DFT results

Compound, Space group, Theory, Remark, Result
PtAuSn4, #123, r²SCAN, "metallic, and in good metals electrons carry most of the heat", electron thermal conductivity k_e at 300 K (WF law) 34 W/m·K; Pugh's ratio B/G 7.50; longitudinal wave speed c_L 3.20 km s⁻¹; v_t 1.08 km s⁻¹; average sound velocity 1.22 km s⁻¹; θ_Debye 126 K; lower limit of lattice thermal conductivity 0.36 W/m·K
LuWO4, P2/c, HSE, -, calculated band gap 1.54 eV
Sn3SeS3, #63, r2SCAN+rVV10, -, "Drude plasma frequency 3.22 eV; v_F,rms 5.13 ×10⁵ m/s; electrical resistivity times electron MFP 26.5 ×10⁻¹⁶ Ω m²; ħω_p,min 2.37 eV; largest principal plasma frequency 4.00 eV; ρλ product along the best axis 17.6 ×10⁻¹⁶ Ω m²"
LaIr4Ge6, #121, r²SCAN, -, unscreened Drude plasma frequency ħω_p 2.85 eV; minimum unscreened plasma energy over polarizations 0.59 eV; first (lowest) plasmon energy 17.44 eV; total solar absorptance of an opaque surface 55 %; T_lum (film thickness 10 nm) 25 %; spectral width of the hyperbolic regime 0.02 eV
Cs2BaOs3O12, #166, r²SCAN, -, λ at the reflectance dip 660 nm; minimum reflectance of the dip 12 %
Sr3Cu4Ag2, #12, r²SCAN, -, lightness (L*) 80; CIELAB a* -2; CIELAB b* 4; chroma C* 5
K2CaCu6O2(AsO4)4, #5, r2SCAN shifted to the HSE06 gap, -, threshold energy for direct absorption of 1 per micrometer 3.68 eV; calculated onset energy in excess of the band gap E_g 0.17 eV; threshold energy for direct absorption of 10 per micrometer 3.82 eV; direct absorption coefficient at 589 nm 0.00 per μm; theoretical maximum power conversion efficiency of a 0.5 μm thick solar cell from direct absorption 0.7 %
RbIn5I6, C2/m, r2SCAN+rVV10, -, number of electrons in occupied 4p states per Rb atom 6.0; centre of gravity of the occupied Rb 4p states with respect to the top of the valence band -11.13 eV; number of electrons in occupied 5s states per In atom 1.9; centre of gravity of the occupied In 5s states with respect to the top of the valence band -3.23 eV; number of electrons in occupied 5p states per In atom 1.0; number of electrons in occupied 5p states per I atom 5.3
Rb2TiO3, #64, r²SCAN, -, C44 10.5 GPa; C55 17.7 GPa; C66 10.8 GPa
FeNi3Pd4, #12, r²SCAN, -, Fermi-level DOS projected onto Fe 3d orbitals (per eV per Fe atom) 0.52; Fermi-level DOS projected onto Ni 3d orbitals (per eV per Ni atom) 1.30; Fermi-level DOS projected onto Pd 4d orbitals (per eV per Pd atom) 0.50
Ag2Ga2Te3Se, #5, HSE, -, calculated direct band gap 1.26 eV; calculated band gap with SOC 1.08 eV; calculated min. direct gap (incl. SOC) 1.08 eV
Pd5Ag2Au2, #2, r²SCAN, -, intensity reflection coefficient at 450 nm 54 %; intensity reflection coefficient at 550 nm 59 %; intensity reflection coefficient at 633 nm 61 %; intensity reflection coefficient at 650 nm 62 %
InVO4, Pnc2, r2SCAN+SOC, -, magnitude of the valence-band spin splitting 9 meV; conduction band spin-splitting energy 0.00 meV
CrTiF6, C2/m, r2SCAN+U, -, effective hole mass along a direction tilted 2° from the normal to the b–c plane 4.4 m0; hole effective mass along b 42 m0; m_h at 2° to [001] 44 m0
Y4GeTe3, #139, r2SCAN+rVV10, -, number of electrons in occupied 4d states per Y atom 2.1; number of electrons in occupied 4s states per Ge atom 1.4; centre of gravity of the occupied Ge 4s states with respect to the Fermi energy -8.48 eV; number of electrons in occupied 4p states per Ge atom 3.3; centre of gravity of the occupied Ge 4p states with respect to the Fermi energy -2.04 eV; number of electrons in occupied 5s states per Te atom 1.6
Mn3Pt, Pmmn, r²SCAN, -, product of resistivity and electron mean free path along the least favourable axis 58.9 ×10⁻¹⁶ Ω m²
RbAgNpSe3, #63, r2SCAN+rVV10 shifted to the HSE06 gap, -, long-wavelength refractive index 2.54; electronic contribution to the dielectric constant 6.46; real refractive index (589 nm) 3.20; optical anisotropy Δn in the long-wavelength limit 0.346; birefringence value (Δn) at λ = 589 nm 1.333; threshold energy for direct absorption of 1 per micrometer 1.81 eV
TiNiRhAu, #47, r²SCAN, -, Fermi-level DOS projected onto Ti 3d orbitals (per eV per Ti atom) 0.31; Fermi-level DOS projected onto Ni 3d orbitals (per eV per Ni atom) 0.092; Fermi-level DOS projected onto Rh 4d orbitals (per eV per Rh atom) 0.057; Fermi-level DOS projected onto Au 5d orbitals (per eV per Au atom) 0.023
C10H10Cl2N2O2, #4, r2SCAN+rVV10, -, energy spacing of the two uppermost valence bands 0.00 eV
CoPd2Pt, P4/mmm, r²SCAN, -, number of electrons in occupied 3d states per Co atom 7.6; centre of gravity of the occupied Co 3d states with respect to the Fermi energy -2.76 eV; number of electrons in occupied 4d states per Pd atom 9.3; centre of gravity of the occupied Pd 4d states with respect to the Fermi energy -3.11 eV; number of electrons in occupied 5d states per Pt atom 9.0; centre of gravity of the occupied Pt 5d states with respect to the Fermi energy -2.91 eV
CaS3O10, P21/c, r²SCAN, -, energy spacing of the two uppermost valence bands 0.00 eV
NaBr3, #62, r2SCAN+rVV10, -, density-of-states mass of conduction electrons 7.4 m0; conduction-band effective DOS at 300 K 5.1e+20 cm^-3; energy separation to the next conduction band 0.00 eV; effective mass (holes) 3.9 m0; effective hole mass for density of states calculations 4.9 m0; N_v at 300 K 2.7e+20 cm^-3
Ca2FeAsO6, #99, r2SCAN+U, -, C11 279 GPa; C12 77.4 GPa; C13 72.8 GPa; C33 81.7 GPa; C44 49.4 GPa; C66 45.7 GPa
LiEu2Pd4Si3, #115, r²SCAN, -, product of resistivity and electron mean free path along the least favourable axis 27.0 ×10⁻¹⁶ Ω m²